{"compound": "trigonal Ta2Mn4O9", "space_group": "P-3c1, No. 165", "method": "PBE+U", "total magnetic moment per atom [μB per atom]": 0.00}
{"compound": "trigonal SnVS4", "space_group": "P3m1, No. 156", "system": "biaxial ε∥ = -2.25%, (0001) plane", "method": "DFT-LDA", "total magnetic moment per atom [μB per atom]": 0.16}
{"compound": "ordered TiCl1.5Br1.5", "system": "sheet, under an in-plane biaxial strain of +2%", "method": "PBE+rVV10L", "total magnetic moment per atom [μB per atom]": 0.25}
{"compound": "Pb2TiMoO6", "space_group": "Fm-3m", "system": "on the lattice of Ba2TiMoO6", "method": "DFT-LDA", "remark": "doubtful", "total magnetic moment per atom [μB per atom]": 0.00}